Simulation summary

Pt2B (No. 194), [0001]–[11-20] shear strain: +2.25% by LDA → theoretical E_gap 0.00 eV